{"compound": "Rb4CuAgP2", "space_group": "Cm", "method": "DFT (PBEsol)", "orientationally averaged effective hole mass (harmonic average) [mₑ]": 1.623, "energy per atom referenced to the C2/m-ordered phase with 100% unlike pairs [meV/atom]": 1.384}